DFT results

Compound	Symmetry	System	Functional	Remark	Critical defect concentration for a 10% drop in κ_L at 300 K [cm⁻³]	Critical defect concentration for a 50% drop in κ_L at 300 K [cm⁻³]
silicon-I	-	interstitial Ru (Ru_i), neutral charge state, spin magnetic moment 2 μ_B	PBEsol (partly with r2SCAN force constants) + T-matrix and Boltzmann transport	the same calculation in r2SCAN missed its lab check; leaves out scattering by the defect's spin or reorientation; from a small supercell, whose images affect the defect strongly	3e+18	6.4e+19
alpha-gallium oxide	R-3c, #167	Mg atom occupying a Ga lattice site (MgGa), q = +1, w/o free-carrier scattering, directional avg.	r2SCAN + T-matrix and Boltzmann transport	this method missed its lab check on dopants that give free carriers; the defect's scattering is probably a little low	6.6e+19	9.8e+20